## lone Zr ad-atom directly on InP(110), with no layer in between
rev-vdW-DF2 results
remark: the same calculation in r2SCAN+rVV10 missed its lab check on metal adatoms; the adatom is metastable, as it's lower once it enters or rearranges the surface; it lies within the top layers, so is no ordinary adatom
E_ads (vs. isolated atom, negative = bound): -5.078 eV

## [Zn(C6H6NO6)(H2O)2]⁻ dissolved in water, distorted octahedral, singlet, ligand bound by 1 amine N and 3 carboxyl O; ligand, in any protonation state: nitrilotriacetate
ωB97M-V/SMD//B3LYP-D4 with no outer waters results
Zn partial atomic charge (IAO): 1.55 e
intrinsic atomic orbital charge on the nitrilotriacetate ligand: -2.67 e
average intrinsic atomic orbital (IAO) charge per coordinated water molecule: 0.06 e
highest IAO charge on any H atom: 0.435 e

## Ag(111) (clean surface), ordered monolayer of the alkyne C14H26 (R-C≡CH → RCC* + ½ H2, R = dodecyl), surface density 5.56 molecules per nm², 2 in each cell
r2SCAN+rVV10 on rev-vdW-DF2 geometries results
remark: this kind of calculation missed its lab check; such changes were mostly too negative
work function shift ΔΦ on coating: -1.67 eV

## CuAu-type In0.5Ga0.5As, V_As–Be_Ga pair, q = 0, mostly random alloy modeled by alternating In/Ga (001) layers
r²SCAN results
remark: such values missed their lab check, which had only other elements; one k-point can split like atoms by about 0.3 eV
In 3d binding-energy shift from the defect-free crystal in the initial-state approximation (average of 2 atoms 3.1 Å from the defect center): 0.32 eV
initial-state Ga 2p core-level shift ΔEB with respect to the perfect crystal for the atom at 3.9 Å from the defect centre: 0.51 eV
Ga 2p binding-energy shift from the defect-free crystal in the initial-state approximation (average of 2 atoms 4.2 Å from the defect center): 0.00 eV
In 3d binding-energy shift from the defect-free crystal in the initial-state approximation (average of 2 atoms 4.9 Å from the defect center): -0.02 eV
initial-state Ga 2p core-level shift ΔEB with respect to the perfect crystal for the atom at 5.0 Å from the defect centre: -0.11 eV

## bixbyite In2O3 (space group Ia-3), N on O's site next to a vacancy of O, net spin 0 μB at charge +3 and 1 μB at charge +2, in a metastable form at charge +2
HISS results
remark: one charge is never the lowest (negative U); the pair isn't bound at some charges; from an extrapolated curve; such barriers missed their lab check, and real ones can be far lower
classical e⁻ capture barrier (CCD curve crossing, q_initial = +3): 0.01 eV
Eb (Marcus), electron capture, q = +3: 0.02 eV

## amorphous oxide with a metal composition of In:Ga:Zn = 2:3:1, O atom (neighbours Ga at 1.86 Å (which has 4 O), Zn at 1.88 Å (4 O), In at 2.10 Å (6 O)), quenched sample no. 8, free of defects, convolved with a 1 eV broadening function, energies calibrated on the observed peak of ZnO
r2SCAN with half a core hole results
remark: such values missed their lab check; a learned potential made the glass
oxygen K-edge XAS onset (0.25 Mb cross-section threshold): 532.20 eV
intensity-weighted mean energy of the O K-edge absorption (528–548 eV): 538.66 eV
position of the 1st of 2 absorption peaks at the O K edge: 534.7 eV
energy of the 2nd of 2 maxima in the oxygen K-edge X-ray absorption spectrum: 538.5 eV

## antiferrodistortive strontium titanium trioxide, Co_Ti center, total spin moment of 2 μB in the +1 charge state and 1 μB in the 0 charge state
HISS results
remark: the same atoms are lower as another defect; the spin is unsure; depends on the cell's size; may include a distortion of the host itself; such barriers missed their lab check, and real ones can be far lower
Eb (Marcus), electron capture, q = +1: 1.93 eV
classical hole trapping barrier from configuration-coordinate potential energy curves, defect charge 0 before capture: 0.06 eV
Eb (Marcus), hole capture, q = 0: 0.06 eV

## gas-phase silylation Ti(CH3)2Cp2 + SiH4 → Ti(SiH3)(CH3)Cp2 + CH4
PBE0-D3(BJ)//ωB97X-D3(BJ) results
remark: not checked against measurements
activation enthalpy ΔH‡ at 298 K for the singlet pathway from isolated reactants: 93.8 kJ mol⁻¹

## gaseous CoO(OH), name: hydroxooxocobalt
G0W0@ωB97X-D3(BJ)//ωB97X-D3(BJ) results
remark: not checked against measurements
EB of occupied level 7 (numbered from the HOMO, degenerate levels grouped): 12.0 eV
EB of occupied level 8 (numbered from the HOMO, degenerate levels grouped): 12.3 eV
EB of occupied level 9 (numbered from the HOMO, degenerate levels grouped): 12.3 eV
EB of occupied level 10 (numbered from the HOMO, degenerate levels grouped): 13.1 eV
EB of occupied level 11 (numbered from the HOMO, degenerate levels grouped): 14.0 eV
EB of occupied level 12 (numbered from the HOMO, degenerate levels grouped): 14.6 eV

## WOF on Si-terminated tetragonal WSi2(112) in the presence of preadsorbed oxygen (9.6 × 10¹⁴ atoms/cm²), in-plane cell area 1.24 nm²
RPBE//rev-vdW-DF2 results
remark: the same calculation in rev-vdW-DF2 missed its lab check on clean surfaces; the surface itself rearranges; the layer rearranges into a higher form than its reference, and a lower one may exist; the layer has a lower arrangement that the search missed; the search may have missed a lower arrangement of the layer; may include a further rebuilding of the surface
adsorbate binding energy (negative = attractive): -4.62 eV

## a-InGaO (In:Ga = 3:1), In atom (bonded to 6 O; 3.58 Å from the defect) at interstitial H (charge +1; as a hydroxyl; nearest metals Ga at 2.4 Å, In at 2.6 Å, In at 2.7 Å, In at 3.4 Å and In at 3.6 Å)
r²SCAN results
remark: such values missed their lab check, which had only other elements; a learned potential made the glass
¹¹⁵In C_Q: 314 MHz
electric-field-gradient (EFG) asymmetry η: 0.77

## O vacancy with 2 F atoms added near the interface between orthorhombic HfO2(100) and amorphous SiO2, d = 0.3 Å from interface 1, in the o-HfO2 region
r²SCAN results
remark: one site in one model; not checked against measurements
binding energy (positive if bound) relative to 2 separate atoms of interstitial F 6.0 Å into the amorphous SiO2 (Fermi level at the VBM of orthorhombic HfO2): 6.29 eV
binding energy (positive if bound) relative to 2 separate atoms of interstitial F 6.0 Å into the amorphous SiO2 (Fermi level at mid-gap of orthorhombic HfO2): 5.08 eV
binding energy (positive if bound) relative to 2 separate atoms of interstitial F 6.0 Å into the amorphous SiO2 (Fermi level at the CBM of orthorhombic HfO2): -0.05 eV

## alpha-Al2O3 (space group R-3c), interstitial Cu, net spin 1 μB at charge 0 and 0 μB at charge -1, in a metastable form at charge 0
HSE06 results
remark: one charge is never the lowest (negative U)
mass-weighted lattice relaxation ΔQ between the 0 and -1 charge states: 4.15 amu^½ Å
largest atomic displacement between the 0 and -1 charge states: 0.64 Å

## nickel disilicide (NiSi2) (space group Fm-3m, No. 225), vacancy-assisted rhodium migration, Si-site substitutional–vacancy pair, vacancy also on the Si site
optB86b-vdW on r2SCAN geometries results
remark: not checked against measurements; a lower, disordered structure isn't counted; may not be converged with the cell's size
solute–vacancy binding energy (positive = attractive): -0.31 eV

## IrAl(110)/SiO2(0001) coincidence interface (α-quartz, O-terminated), Cu on Ir site, 1 solute per 1.27 nm², 10:6 surface unit cell match, twist angle 0°, SiO2 strain 1.4% and -0.6%
r²SCAN results
remark: not checked against measurements; an idealized interface, with no sites tried inside the SiO2; the partner has distorted; the host has moments that may be an artifact; the conductor would break within itself first; the fracture surfaces are metastable; the bare oxygen-rich face may have a lower form
free-surface segregation energy from a substitutional site in bulk IrAl (negative if bound), solute on the IrAl fracture surface: -1.94 eV

## gallium monophosphide (GaP), H_i center, total magnetic moment 1 μB for q = 0 and 0 μB for q = -1, metastable configuration at q = 0
r2SCAN + one-dimensional multiphonon theory with HSE06 coupling results
remark: one charge is never the lowest (negative U); the carrier changes its orbital on the way; from an extrapolated curve; near or past the s-wave limit, so it only shows fast capture; such values missed their lab check badly, and real capture can be far faster
direct multiphonon hole capture cross-section at room temperature, charge state -1: 6.7e-14 cm²

## a-InGaO (In:Ga = 1:5), O atom (neighbours Ga at 1.89 Å (which has 5 O), Ga at 1.93 Å (5 O), In at 2.05 Å (5 O)), lower-energy rearrangement of defect-free quenched sample 3, with a broadening of 1 eV, photon energies calibrated to the peak measured for ZnO
r2SCAN with half a core hole results
remark: not checked against measurements; a learned potential made the glass
maximum cross-section σ_max of the 1st of 3 O K-edge absorption peaks: 1.04 Mb
O K-edge XAS intensity at the top of peak 2 of 3 (as a cross section): 1.19 Mb
O K-edge XANES peak cross-section (peak 3 of 3): 0.86 Mb

## the aqueous cleavage of the Si-C bond of Si(OSiH3)(OH)2-CH3 (a cluster model of a low-k organosilicate) by two HF, 3 further explicit waters, etchant at 1 mol/L, its parts already together, a second alternative to the lowest path found, dissociative path
r2SCAN-D4/SMD//B3LYP-D4 results
remark: this method missed its lab check; rough, as a constrained structure stands in for a saddle
Gibbs free energy of activation ΔG‡ at 25 °C for the greatest climb from the reactants or any previously reached minimum: 157.2 kJ mol⁻¹

## a-InZnO (In:Zn = 2:1), In atom (bonded to 5 O; 2.53 Å from the defect) at an O vacancy (charge +2; the missing O was bonded to 3 In; nearest metals In at 2.1 Å, In at 2.5 Å, In at 2.8 Å, Zn at 3.0 Å and Zn at 3.3 Å)
HSE06 on r2SCAN geometries results
remark: such values missed their lab check, which had only other elements; a learned potential made the glass; includes a lasting rearrangement of the glass
¹¹⁵In C_Q: 172 MHz

## HfZrO4 (space group Pc), Sc on Hf's site next to a vacancy of O, on the O site with 2 Hf + 2 Zr neighbours at a mean 2.19 Å, net spin 1 μB at charge 0 and 0 μB at charge -1, in a metastable form at charge 0
r²SCAN results
remark: such values missed their lab check
E_rel (q = 0, from the q = -1 geometry): 0.86 eV
Huang–Rhys factor S for relaxation in charge state 0 from the geometry of charge state -1: 23
effective vibrational quantum ħΩ at charge 0 along the generalized coordinate Q between charge states 0 and -1: 30 meV
E_rel (q = -1, from the q = 0 geometry): 0.81 eV
Huang–Rhys factor S for relaxation in charge state -1 from the geometry of charge state 0: 21
effective vibrational quantum ħΩ at charge -1 along the generalized coordinate Q between charge states 0 and -1: 30 meV

## the product complex of the gas-phase abstraction RhF6 + SiCl3 → RhF5 + SiCl3F, triplet
r2SCAN-D4//ωB97X-D3(BJ) results
remark: not checked against measurements
relative enthalpy at 298 K (vs. separated reactants): -428.3 kJ mol⁻¹

## amorphous oxide with a metal composition of In:Ga:Zn = 3:1:1, In atom (neighbours O at 2.09, 2.09, 2.10, 2.16 and 2.21 Å; nearest metal Zn at 3.09 Å; 4.26 Å from the defect) at an O vacancy with one H 3.0 Å away (charge 0; as H on metal; the missing O was bonded to 2 In, 1 Ga and 1 Zn; the metals nearest to the vacant site are In at 2.0 Å, In at 2.1 Å, In at 2.5 Å, Zn at 2.6 Å and Ga at 3.2 Å)
HSE06 on r2SCAN geometries results
remark: not checked against measurements; a learned potential made the glass; this method's Ga and In couplings were 30 to 70% too small in two measured radicals; the isotropic part lacks core polarization; this form is never the stable one in HSE06
¹¹⁵In Fermi contact hyperfine coupling: 39.3 MHz
¹¹⁵In hyperfine interaction along the principal axis of weakest coupling: 37.6 MHz
second-strongest principal hyperfine coupling to the indium-115 nucleus: 37.9 MHz
largest-magnitude principal value of the ¹¹⁵In hyperfine tensor: 42.4 MHz

## Nb4N3 (space group I4/mmm, No. 139), solute La atoms, chemical potentials bounded by the elemental phases or spontaneous vacancy formation, competing compounds not considered
r²SCAN results
remark: this method missed its lab check
equilibrium Ea for Nb-vacancy-assisted diffusion from the ground-state site, Nb-rich: 4.86 eV
equilibrium activation energy Q for diffusion via Nb vacancies in the N-rich limit, measured from its lowest-energy site: 3.23 eV

## amorphous oxide with a metal composition of In:Ga:Zn = 5:1:3, O atom (bonded to 4 In; to 3 In without the defect; 3.59 Å from the defect) at an O vacancy holding one H (charge -1; as H on metal; the missing O was bonded to 3 In and 1 Zn; nearest metals In at 2.0 Å, In at 2.0 Å, Zn at 2.3 Å, In at 2.5 Å and In at 3.7 Å)
HSE06 on r2SCAN geometries results
remark: such values missed their lab check; a learned potential made the glass; it may ionize in a larger cell; metals trap two of the electrons, and in HSE06 such forms are almost never as stable as charge +1
C_Q(¹⁷O): 3.35 MHz

## a-InGaO (In:Ga = 1:2), O atom (bonded to 2 In and 1 Ga at 1.92 to 2.15 Å), non-defective cell, melt-quench realization 7
HSE06 on r2SCAN geometries results
remark: such values missed their lab check; a learned potential made the glass
C_Q(¹⁷O): 4.33 MHz

## Mg adatom on Ta(110)
r2SCAN+rVV10 results
shortest distance to an Ta atom at the transition state of the lowest-barrier hop: 2.84 Å
height above the topmost atom of the clean surface at the saddle point of the lowest-barrier hop: 2.38 Å
atoms-in-molecules (AIM) charge at the saddle point of the minimum-barrier hop: 0.98 e
absolute Hirshfeld spin moment of the adatom at the saddle point of the easiest hop: 0.00 μ_B

## wurtzite GaN with Sr on 4.17% of the cation sites and Hf on 4.17% of the cation sites, stress-free, one quasi-random Ga44Sr2Hf2N48 cell, uniform polarization reversal through the layered hexagonal structure
LDA results
remark: not checked against measurements
ΔEsw (switching barrier): 420.7 meV per formula unit
total energy change on polarization reversal with the dopant configuration frozen: 6.4 meV per formula unit
Psp (half the switching charge along c): 131.2 μC/cm²

## In_Hf defect near the interface between amorphous HfO2 and the amorphous InGa3Zn2O8 beneath it, 7-coordinated site (all O) in amorphous HfO2, 5.7 Å away from interface 2
HSE06 results
remark: one site in one model
net spin moment of the cell at charge -1: 0.00 μ_B
nearest-neighbour distance of the In atom (In–O), q = -1: 2.031 Å
Q(In) from IAO analysis, charge state -1: 1.18 e

## the reaction RhCl3* → RhCl2* + Cl* on Si-terminated MnP-type RhSi(011) (axes b < a < c) precovered with 12.6 Si per nm², 1.58 nm² cell
optB88-vdW//rev-vdW-DF2 results
remark: the same calculation in rev-vdW-DF2 missed its lab check on clean surfaces' barriers; the surface itself rearranges; the layer rearranges into a higher form than its reference, and a lower one may exist; it may split as it lands; the search may have missed a lower arrangement of the layer; only an estimate, as no saddle converged
activation energy from the adsorbed reactant: 0.43 eV

## the reaction SiH2N(C(CH3)(NCH3))(CH3)* → SiHN(C(CH3)(NCH3))(CH3)* + H* on Ni/Si-terminated NiSi(010) (axes b < a < c)
harmonic transition-state theory on RPBE//rev-vdW-DF2 results
remark: the surface itself rearranges; the saddle is mainly another motion than the bond's breaking
log10 k_fwd (s⁻¹) at 200 °C: 13.0
log10 k_fwd (s⁻¹) at 300 °C: 13.1
log10 k_fwd (s⁻¹) at 400 °C: 13.1
log10 kb (s⁻¹ per site, unit coverages) at 300 °C: 10.5

## luzonite Ga3AlAs4 (space group P-43m), Er on Ga's site, an ordered alloy
HSE06 results
d_min(Er–As), q = 0: 2.72 Å
Er dopant offset from the lattice site at q = 0: 0.04 Å

## a-InZnO (In:Zn = 1:2), hydroxyl's O at interstitial H (charge +1)
r2SCAN with half a core hole results
remark: such values missed their lab check; a learned potential made the glass; some sites aren't minima in HSE06; some sites include a lasting rearrangement of the glass
average O K-edge NEXAFS onset energy (9 sites each bonded to 1 In and 2 Zn, 0.25 Mb cross-section criterion, 1 eV broadening, aligned using the experimental ZnO peak): 533.53 eV
photon energy at which the O K-edge absorption cross-section rises to 0.25 Mb (mean of the 6 sites where the absorber is bonded to 3 Zn, 1 eV broadening, calibrated on the experimental ZnO peak): 533.75 eV
E_centroid (O K-edge XAS, 528–548 eV, 1 eV broadening, calibrated to expt. ZnO peak, avg. of 27 sites): 540.07 eV
normalized first moment of the O K-edge XAS over 528–548 eV (1 eV broadening, energy axis aligned to the experimental ZnO peak, lowest of 27 sites): 539.60 eV
O K-edge absorption centroid (528–548 eV, 1 eV broadening, calibrated to the measured ZnO peak, maximum over 27 sites): 540.61 eV
dispersion (1 s.d.) of oxygen K-edge X-ray absorption centroids across 27 sites: 0.27 eV